Calculated properties

r2SCAN+rVV10 gives the reaction Sb(CH3)3(g) → Sb(CH3)2* + CH3* (dissociative adsorption; Sb(CH3)2 goes to the Ga atom and CH3 to the As atom) at two bonded surface atoms (bare Ga and bare As) on clean (2×2)-reconstructed GaAs(111)A surface (surface supercell of 1.66 nm²) (remark: a structure isn't fully relaxed) a TS distance between the Sb and Ga atoms that become bonded of 2.62 Å, a TS distance between the C and As atoms that become bonded of 2.81 Å, a d(Sb–C) at the TS (bond cleaved) of 3.09 Å and a lower bound on the imaginary mode frequency at the first-order saddle point of 308 cm-1.